{"formula": "rhombohedral iron platinum", "sg": "R-3m", "observed": "FePt (CuAuI type, P4/mmm): ordered moment 2.8 μB (for Fe, 300 K, atomically ordered)", "xc": "PBE", "density of electronic states g(E) within roughly 0.2 eV on either side of the Fermi level [states/eV per atom]": 0.741, "average Fermi velocity [10⁵ m/s]": 4.511, "spin polarisation in the vicinity of the Fermi level [%]": -50.14, "max. atomic spin moment ms [μB]": 2.830}
{"formula": "Zr3SnO8", "sg": "Immm", "xc": "PBEsol", "E_f [eV atom⁻¹]": -3.00}